Simulation summary

Calculations on Sn_{Ru} in cubic RuAl (#221) with r²SCAN yield a defect relaxation volume (216-site supercell) of 8.6 Å^3, a nearest defect atom–Al distance of 2.79 angstrom and a Q_Bader(Sn), defect atom of -0.47 e.

With harmonic transition-state theory on rev-vdW-DF2, we obtain for Mo(HBr)(NH)Br2* dissociation to Mo(NH)Br2* + HBr* on β-Mo2N(001) (Mo/N termination) (remark: this method missed its lab check on barriers; the saddle has no imaginary mode on a rigid slab) a log10(kf/s⁻¹) at 200 °C of 11.1, a log10(kf/s⁻¹) at 300 °C of 11.3, a log10(kf/s⁻¹) at 400 °C of 11.5 and a lg(k_rev/s⁻¹) at 300 °C, site-normalised, unit coverages of 10.1.

Calculations on zinc diffusing interstitially in hexagonal La2O3 (#164) (path: the lowest for long-range travel within one plane, charge 0) with GGA-PBEsol (remark: not checked against measurements) yield an E_mig of 1.30 eV, a migration volume (positive if pressure raises the barrier) of 25.1 Å^3, a slope of migration energy vs. tensile biaxial strain in the (001) plane of 188 meV/%, a (∂Em/∂ε)_min over orientations, uniaxial stress along [100], tension positive of -15 meV/% and an upper limit over orientations of the slope of hopping barrier versus tensile strain, uniaxial loading along [100] of 110 meV/%.

With harmonic transition-state theory on rev-vdW-DF2, we obtain for the TaN(10-11) surface reaction CH2CHC* → CHCHC* + H* (ε phase, N-terminated slab) (remark: this method missed its lab check on barriers) a log10(kf/s⁻¹) at 200 °C of 1.9, a log10(kf/s⁻¹) at 300 °C of 3.9, a log10(kf/s⁻¹) at 400 °C of 5.3 and a lg(k_rev/s⁻¹) at 300 °C, site-normalised, unit coverages of 1.3.

With r²SCAN, we obtain for w-GaN:Y with Y at 16.7% of cation sites ((0001) film at -3% biaxial strain, one quasi-random Ga40Y8N48 cell) (remark: not checked against measurements) a static dielectric constant perpendicular to c at fixed strain of 10.23 and an εzz (static, z ∥ c) at constant strain of 11.82.

With HSE06 ΔSCF on r2SCAN geometries, we obtain for the (As_{N} + F_{N}) complex in GaN (charge 0, atom: As with 4 Ga at 2.27 to 2.33 Å, part of the defect) (remark: such values missed their lab check) an As 3d XPS chemical shift vs. As on the Ga site (q = +2) of -5.11 eV.

Calculations on the reaction Mo(CO)6 → Mo(CO)5* + CO at a full inhibitor layer of 1,2,4-triazole (bound by triazole + OH* → C2H2N3* + H2O; 2.7 per nm²) on amorphous Al2O3 with 7.2 OH per nm² (1.11 nm² cell, gas at 10 Pa) with transition-state theory on optB88-vdW//r2SCAN+rVV10 (remark: not checked against measurements; one patch of a glass that a learned potential made; the slab has a lower form; with estimated vibrations) yield an Arrhenius Ea of the reaction from the adsorbed state at 250 °C of 1.44 eV, a log10 of the surface reaction rate constant relative to the adsorbed state, k in s⁻¹, T = 250 °C of -1.9, a decadic logarithm of the reverse reaction rate constant, k in s⁻¹, at 250 °C of 8.6, a log10 k_des (k_des in s⁻¹) for the gaseous product at 250 °C of 13.0 and a decadic logarithm of the reaction probability per incident molecule at 250 °C of -10.3.

Calculations on a Zn atom (bonded to 4 O at 1.88 to 2.12 Å) in amorphous phase of In-Ga-Zn-O with 2:2:1 cation stoichiometry (defect-free, quenched sample 2) with r²SCAN (remark: such values missed their lab check; a learned potential made the glass; the sign means little, as η is near 1) yield an electric quadrupole interaction constant C_Q(⁶⁷Zn) of 22.6 MHz and an EFG tensor asymmetry of 0.99.

Calculations on one He atom on free-standing graphene with a ten-atom hole (two fused rings) whose 8 rim atoms each carry one H with HSE06-D3(BJ) on r2SCAN+rVV10 geometries (remark: r2SCAN+rVV10 missed its lab check on the few such cases measured; partly strain, at r2SCAN+rVV10's lattice constant) yield an energy of the penetration transition state with respect to the free gas of 0.058 eV and a translocation barrier measured from the physisorption minimum of 0.082 eV.

With r2SCAN-D4//ωB97X-D3(BJ), we obtain for the gas-phase dissociative ionization e⁻ + InMe(SiH3) → InMe + SiH3⁺ + 2 e⁻ (remark: not checked against measurements) a thermochemical threshold at 0 K of 9.47 eV.

With r²SCAN, we obtain for a free-standing 0.68 nm thick (110) film of MoSi2 (I4/mmm) (3 atomic layers, with 5.6 O atoms/nm² adsorbed in an ordered layer on the top face) a DOS(EF) normalised by the number of atoms in the conductor of 0.368 states/(eV atom).

With r2SCAN on r2SCAN+rVV10 geometries, we obtain for a free-standing (0001) film of 2 cation layers cut from wurtzite (P63mc) ZnO (2×2 cell, with 2 × (F⁻ added on the positive face and H⁺ added on the negative face) per 36 Å² cell) (remark: not checked against measurements; rough, as the bare film leaves this phase) an energy of reaction of the pristine film with HF, per charge pair formed on its faces (negative if exothermic) of -1.132 eV.